Computed values

r²SCAN run on InP, complex of a P-on-In antisite and a P-on-In antisite (PIn–PIn), in the q = -2 charge state finished: Bader charge of one P atom 1.5 Å from the defect center = -0.12 e, Bader charge of one P atom 1.7 Å from the defect center = -0.41 e, Bader charge of one P atom 1.8 Å from the defect center = -0.08 e, mean Bader charge on 2 P atoms at 2.7 Å from the defect centre = -0.58 e, Bader charge of one P atom 3.5 Å from the defect center = -0.59 e, Bader charge of one In atom 3.7 Å from the defect center = 0.82 e
r²SCAN run on amorphous In-Zn oxide (In:Zn = 2:1), O atom (bonded to 1 In and 2 Zn at 1.92 to 2.08 Å), defect-free, quenched sample 4 (remark: such values missed their lab check; a learned potential made the glass) finished: ¹⁷O quadrupole coupling C_Q (eQV_zz/h) = 4.17 MHz, electric-field-gradient (EFG) asymmetry η = 0.62
CCSD(T) with measured sublimation enthalpies run on reaction Ni(Me-amd)2(g) + 7 CH3CH2OH(g) → Ni(s) + 7 CH2CHOH(g) + 2 N2(g) + 8 CH4(g), Me-amd: N,N'-dimethylacetamidinate finished: enthalpy of reaction at 298 K = 0.71 eV
r²SCAN run on amorphous indium-gallium oxide (1:5 In:Ga), O atom (bonded to 1 In and 2 Ga; 3.65 Å from the defect) at interstitial H (charge -1; as H on metal; nearest metals Ga at 1.5 Å, In at 2.2 Å, Ga at 2.7 Å, Ga at 3.1 Å and Ga at 3.2 Å) (remark: not checked against measurements; a learned potential made the glass; usually not the lowest form at this charge; without the cell's charged background, about 0.2 eV higher per unit of positive charge; with the core hole its sign may differ) finished: O 1s binding energy shift in the initial-state approximation, relative to the O mean in the pristine film = -0.88 eV, initial-state contribution to the O 1s binding energy shift, referenced to the same atom with no defect present = -0.47 eV
RPBE//rev-vdW-DF2 run on elementary step SiH2Cl2* → SiHCl2* + H* on the Si termination of Mo3Si(110) at 8.9 nm⁻² Cl precoverage, A = 1.35 nm² (remark: the barrier may be too low, as DFT didn't follow the whole path) finished: transition-state energy referenced to the vapour-phase reactant = 3.15 eV
r2SCAN+rVV10 run on Ir(111), with a quarter layer of O in fcc hollows (2×2), surface Ir atom (bonded to 9 Ir, and to O and C of the adsorbate; 1.3 Å below the adsorbate-free surface's top heavy atom) beside reacted Cr(CO)6 (split into C4CrO4 (on Ir), CO2 (with O from the slab, with no bond to the surface) and CO (on Ir)), coverage 0.98 per nm² (remark: other products may be lower) finished: smallest bond length d(Ir–Ir) = 2.64 Å, longest Ir–Ir bond length = 2.80 Å, d(Ir–O_ads) = 2.23 Å, d(Ir–C_ads) = 2.53 Å
rev-vdW-DF2 run on gaseous Zr(C15H28N3)(NMe2)3 (C15H28N3 has SMILES CN(C)C(=NC1CCCCC1)[N-]C1CCCCC1), from the crystal with space group P21/c, 4 formula units per primitive cell, hypothetical packing copied from the Ti analogue finished: electric dipole moment = 3.48 D, d_avg(Zr–N) = 2.163 Å
rev-vdW-DF2 run on transition state for diffusion of H into the stepped Rh(211) surface, the weakest-bound atom of a 15.5 H atoms/nm² adlayer (11 per cell), others kept on the surface, between its most stable site within 2.15 Å below the surface and that 2.15–4.3 Å deep finished: maximum displacement of a substrate atom due to all H atoms in the supercell = 0.15 Å, total strain energy of the substrate in the simulation cell, arising from all its H atoms = 0.57 eV
r²SCAN run on cubic SiC (F-43m), Ge_Si at the Si core of the 90° Shockley partial dislocation, Burgers vector 1/6⟨112⟩, line along ⟨110⟩, glide plane (111), core structure: glide set, with the double-period reconstruction, one defect per 12.3 Å of line (remark: this method missed its lab check in Si) finished: binding energy to the dislocation (positive = attractive) at a Fermi level 0.52 eV above the VBM = 0.30 eV, binding energy to the dislocation (positive = attractive) at a Fermi level 1.72 eV above the VBM = 0.30 eV
rev-vdW-DF2 run on gaseous Re(C6H5O)(CO)3 (C6H5O has SMILES [O-]C=C1C=CC=C1), from the crystal structure (P21/c, Z = 4, primitive cell) finished: electric dipole moment = 5.11 D, lowest normal-mode frequency (harmonic) = 26 1/cm, d_avg(Re–C) = 2.169 Å
PBE0-D3(BJ)/SMD//B3LYP-D4 run on the aqueous cleavage of the Si-O bond of Si(OSiH3)3-OSiH3 (a cluster model of SiO2) by OH⁻ with N(CH3)4⁺, 3 further explicit waters, etchant at 1 mol/L, its parts already together, associative path (remark: this method missed its lab check) finished: maximum Gibbs energy rise from the reactants or any minimum to a later transition state at 25 °C = 56.1 kJ/mol, common logarithm of the transition-state theory (TST) rate per bond per second with 1 molar pre-associated etchant at 25 °C = 3.0
LAK ΔSCF on r2SCAN geometries run on In2O3 with an amorphous structure, metal with a share of the trapped electrons at an O vacancy holding one H (charge -1; with two electrons trapped on metals) (remark: not checked against measurements; a learned potential made the glass; without the cell's charged background, about 0.2 eV higher per unit of positive charge; most sites may ionize in a larger cell; some sites aren't minima in HSE06; some sites include a lasting rearrangement of the glass; most sites are probably less stable than at charge +1) finished: In 3d binding energy minus its mean value in the defect-free film (averaged over 17 In sites) = -0.34 eV, In 3d BE shift vs. the defect-free film's In mean (lowest of 17 In sites) = -0.81 eV, In 3d BE shift vs. the defect-free film's In mean (highest of 17 sites occupied by In) = 0.11 eV, mean shift in In 3d core-electron binding energy (ΔCEBE) across the 3 sites whose first coordination shell is 3 O, measured from the In average in the defect-free film = -0.41 eV, mean shift in In 3d core-electron binding energy (ΔCEBE) across the 8 sites whose first coordination shell is 4 O, measured from the In average in the defect-free film = -0.38 eV, mean shift in In 3d core-electron binding energy (ΔCEBE) across the 5 sites whose first coordination shell is 5 O, measured from the In average in the defect-free film = -0.24 eV
DD-RSH-CAM run on In3AlAs4 (P-43m), Pd on Al's site, an ordered alloy finished: d_min(Pd–As), q = +1 = 2.41 Å, off-centre displacement of the Pd atom at charge +1 = 0.25 Å, d_min(Pd–As), q = 0 = 2.42 Å, off-centre displacement of the Pd atom at charge 0 = 0.28 Å, d_min(Pd–As), q = -1 = 2.46 Å, off-centre displacement of the Pd atom at charge -1 = 0.17 Å
TASK on r2SCAN geometries run on GaSb:Ca (F-43m, N_Ca = 5.5×10²⁰ cm⁻³, 3.12% of Ga sites), supercell with periodic neutral dopants, lattice constants from r2SCAN+rVV10 for the undoped host, 3m site, no spin-orbit (remark: not checked against measurements; another form is close in energy, and other methods may prefer it) finished: doped-to-undoped band velocity ratio at the Fermi surface, corrected for supercell band folding = 0.90, band-unfolding weight on the Fermi surface = 77 %, fraction of the band's weight on calcium at the Fermi surface = 0.9 %, projection of the pristine host band onto the atom the dopant replaces, at the Fermi surface = 0.7 %
LDA on r2SCAN+rVV10 geometries run on a free-standing (101) film of 6 cation layers cut from tetragonal (P42/nmc) ZrO2, indexed on a 3.6 × 3.6 × 5.2 Å cell, with 2 H2O taken up on each face, doped with 2 N for O and 1 O vacancy per 45 Å² cell, dopants in the second cation layer (remark: the same calculation in r2SCAN+rVV10 missed its lab check; includes a lasting rearrangement of the host) finished: segregation energy relative to the middle of the film (negative if favorable) = -0.616 eV per N
ωB97M-V//ωB97X-D3(BJ) run on gaseous CuF(hfac), name: fluoro(hexafluoroacetylacetonato)copper (remark: not checked against measurements; the double hybrid and the other functionals disagree) finished: vertical electron affinity EA_v = 2.52 eV, anion vertical electron detachment energy (VEDE) = 4.02 eV
r2SCAN on PBEsol geometries run on tetragonal CuAl2 (I4/mcm), random substitution of aluminum by antimony, defect-to-lattice-site ratio 2.9:100, corresponding to 4% of the aluminum positions finished: approximate percentage of the projected density of states at EF on Cu atoms = 54 %, approximate percentage of the projected density of states at EF on Al atoms = 43 %, approximate percentage of the projected density of states at EF on Sb atoms = 3 %
r2SCAN+rVV10 run on (0001)-oriented α-Al2O3 with its surface hydroxylated to 15.3 bridging OH per nm², C atom (in a molecule with no bond to the surface; bonded to 2 H and 2 C) of intact adsorbed (2,4-dimethylpentadienyl)(ethylcyclopentadienyl)ruthenium, adsorbate coverage of 0.73 per nm² finished: min. C-H bond distance = 1.09 Å, maximum C–H bond length = 1.10 Å, smallest bond length d(C–C) = 1.50 Å, longest C–C bond length = 1.53 Å, vertical offset Δz from the highest non-H atom of the pre-adsorption surface = 4.4 Å
DD-RSH-CAM run on cubic Y2O3 (Ia-3), Fe on Y's site, on the 8a site with 6 O neighbours at a mean 2.28 Å (remark: a further charge may be stable; this method missed its lab check) finished: maximum stable charge state = 2 e
PBEsol on HSE06 geometries run on Al2O3 on InGa3Zn2O8 (both amorphous), O vacancy with added N (charge +5; 5.0 Å into the amorphous Al2O3 from the interface; nearest its centre are N at 0.0 Å, O at 1.2 Å and O at 1.3 Å) in a stack (remark: atoms' shifts narrowly missed their lab check; one small model of the interface; includes a wider rearrangement of the stack; atoms move off their sites) finished: defect-induced initial-state Al 2p CLS of a single atom at 3.4 Å from the centre of the defect = 1.24 eV, change in O 1s binding energy on introducing the defect (initial-state model, single atom, lower in value of 2 kinds of site 3.6 Å from the defect centre) = 1.16 eV, defect-induced O 1s BE shift without final-state effects (one atom 3.6 Å from the defect center, higher signed value of the 2 site types there) = 2.04 eV, defect-induced initial-state Al 2p CLS of a single atom at 3.6 Å from the centre of the defect = 1.52 eV
LAK on r2SCAN geometries run on diamond-structure Ge (Fd-3m) in which Be replaces 0.781% of the atoms (N_Be = 3.4×10²⁰ cm⁻³), periodic neutral impurities, r2SCAN lattice of the undoped host, spin-orbit coupling neglected, conduction band minimum taken at the L point (remark: not checked against measurements) finished: energy of the lowest split conduction-band-edge level in the doped crystal relative to the undoped edge = 0.035 eV, Bloch spectral weight of the lowest-lying level of the split CB edge = 88 %, conduction band edge shift ΔEc on doping (second-lowest split level) = 0.115 eV, CB-edge spectral weight in the 2nd-lowest split level = 10 %
PBEsol ΔSCF on HSE06 geometries run on Si4O5N2 on Si(001), added O atom (bonded to 2 Si at 1.64 to 1.68 Å with an angle of 147°; at the interface) at a Si dangling bond (backed by three Si, a model of the Pb1 centre) with added O (charge +1; 0.5 Å into the Si from the interface) in a stack (remark: atoms' shifts narrowly missed their lab check; one small model of the interface) finished: O 1s chemical shift from the average binding energy in the bulk-like region of the amorphous Si4O5N2 in the absence of the defect = -0.58 eV, initial-state term of the O 1s XPS chemical shift, measured from the mean peak position within the amorphous Si4O5N2 layer of the model without the defect = 0.35 eV, O 1s CLS, screening part (ref. mean line inside defect-free a-Si4O5N2) = -0.93 eV
harmonic transition-state theory on rev-vdW-DF2 run on CH3* → CH2* + H* on the Al-terminated NiAl(100) surface (remark: this method missed its lab check on barriers) finished: 200 °C forward rate constant, log10(k/s⁻¹) = -0.3, 300 °C forward rate constant, log10(k/s⁻¹) = 1.8, 400 °C forward rate constant, log10(k/s⁻¹) = 3.3, log10 of the reverse rate constant in s⁻¹ at 300 °C, per site at unit coverages = 0.3
ωB97M-V//r2SCAN+rVV10 run on EtSH adsorbed on α-cristobalite SiO2(101) with 4.9 Cl per nm², coverage 0.61 per nm², intact (remark: not checked against measurements) finished: energy of adsorption, negative when adsorption is favorable = -0.34 eV
r²SCAN run on grain-boundary Pb in bcc Mo, S3 (112)[1-10] symmetric tilt boundary, one impurity atom per 0.73 nm² (remark: this method missed its lab check) finished: min E_seg vs. substitutional solute in bulk Mo (E_seg < 0: segregation favored) = -0.41 eV
r2SCAN+rVV10 with spin–orbit coupling run on adjacent Re-on-Mo and O-on-Te substitution pair in suspended monolayer 2H-MoTe2 (remark: such values missed their lab check) finished: (+1/0) thermodynamic transition level above the valence band edge = 0.39 eV, (+1/0) thermodynamic transition level below the conduction band edge = 0.65 eV, absolute (+1/0) transition level (vacuum level = 0) = -4.56 eV, (0/−1) thermodynamic transition level above the valence band edge = 1.14 eV, (0/−1) thermodynamic transition level below the conduction band edge = -0.10 eV, absolute (0/-1) transition level (vacuum level = 0) = -3.80 eV
harmonic transition-state theory on optB88-vdW//rev-vdW-DF2 run on Si3H8* → SiH3SiH2SiH2* + H* step on Co/Si-terminated CoSi(100) carrying 2.6 preadsorbed acetylacetonate (acac) ligands per nm², 1.56 nm² cell, acac: acetylacetonate (remark: the same calculation in rev-vdW-DF2 missed its lab check on clean surfaces' barriers; an adsorbate has partly split; it may split as it lands) finished: 200 °C forward rate constant, log10(k/s⁻¹) = 7.6, 300 °C forward rate constant, log10(k/s⁻¹) = 8.7, 400 °C forward rate constant, log10(k/s⁻¹) = 9.4
r2SCAN+rVV10 run on shorted capacitor of wurtzite Al0.67Sc0.33N (0001) on Mo(110) and under Ru(0001), 8 cation planes thick, ordered alloy with zigzag chains of the rarer cation, bcc Mo and hcp Ru strained to fit the film, abrupt single-domain model, polarized away from the top interface, at the interface that the polarization points toward (remark: not checked against measurements) finished: areal density of N(film)–Mo(electrode) contacts = 1.2 per nm², minimum distance between N in the film and Mo in the electrode = 2.58 Å, average N–Mo contact length (N in the film, Mo in the electrode) = 2.58 Å, areal density of Al(film)–Mo(electrode) contacts = 19.3 per nm², minimum distance between Al in the film and Mo in the electrode = 2.74 Å, average Al–Mo contact length (Al in the film, Mo in the electrode) = 3.00 Å
LAK ΔSCF on r2SCAN geometries run on non-crystalline In–Ga–Zn oxide with [In]:[Ga]:[Zn] = 3:2:1, In atom (with a share of the trapped electrons; neighbours O at 2.05, 2.09 and 2.23 Å; nearest metal Ga at 2.62 Å; 2.1 Å from the defect) at an O vacancy holding one H (charge -1; as H on metal; the missing O was bonded to 2 In, 1 Ga and 1 Zn; nearest metals Ga at 2.1 Å, In at 2.1 Å, Zn at 2.5 Å, In at 2.5 Å and In at 3.6 Å) (remark: not checked against measurements; a learned potential made the glass; metals trap two of the electrons, and in HSE06 such forms are almost never as stable as charge +1; includes a lasting rearrangement of the glass; without the cell's charged background, about 0.2 eV higher per unit of positive charge) finished: In 3d core-level binding energy shift relative to the In average in the defect-free film = -0.14 eV
LAK on r2SCAN geometries run on rutile GeO2 (P42/mnm) with Ti/(Ti+Ge) = 4.17% (1.5×10²¹ cm⁻³), periodically doped with neutral impurities, r2SCAN cell parameters from before doping, excluding SOC (remark: not checked against measurements) finished: centroid of the second-lowest Ti d resonance in the conduction band, measured from the valence band maximum = 5.90 eV, lowest energy of the second-lowest Ti d-like level lying in the conduction band, measured from the valence-band maximum = 5.43 eV, E_top(second-lowest Ti d level, in CB) − E_VBM = 6.36 eV, occupation of the second-lowest conduction-band Ti d level = 0.0 %, Ti weight of the second-lowest Ti d level in the CB = 40 %
harmonic transition-state theory on RPBE//rev-vdW-DF2 run on elementary step CH3CH(CH2)O* → CH3CHCH2* + O* at the Si/Ti-terminated (0001) surface of Ti5Si3 (remark: the program warned about an electronic state; an adsorbed atom has sunk below the surface; no saddle, as the path falls straight to the products) finished: log10 of the reverse rate constant in s⁻¹ at 300 °C, per site at unit coverages = -7.0
RPBE//rev-vdW-DF2 run on CH3NC(CH3)NC on the (0001) surface of cobalt (remark: the same calculation in rev-vdW-DF2 missed its lab check) finished: ΔEf (vs. CH4(g), NH3(g), H2(g)) = 6.23 eV